DFT results

We ran DFT-HSE06 on S incorporated on the O sublattice in rutile SnO2 (charge +1, spin 1/2, about C2v symmetry, nucleus: Sn with 5 O at 1.96 to 2.10 Å and 1 S at 2.40 Å, 2.4 Å from the atom with the most spin, mean of 2 alike) (remark: this charge is never the stable one; the isotropic part lacks core polarization) and found that its isotropic component of the tin-119 hyperfine tensor is 131 MHz and its A_dip(¹¹⁹Sn) (A∥ = A_iso + 2A_dip) is 5.44 MHz.